{"compound": "amorphous HfO2 film surface with an areal OH density of 6.7/nm²", "system": "reaction PH3 → PH2* + H* (with the H going to the surface's O), 1.19 nm² cell", "method": "r2SCAN+rVV10", "remark": "one patch of a glass that a learned potential made; other bonds change too", "partial charge of the reacting Hf atom at the transition state from Bader analysis [e]": 2.66, "partial charge of the reacting O atom at the transition state from Bader analysis [e]": -1.27, "partial charge of the reacting P atom at the transition state from Bader analysis [e]": 0.64, "partial charge of the reacting H atom at the transition state from Bader analysis [e]": 0.41}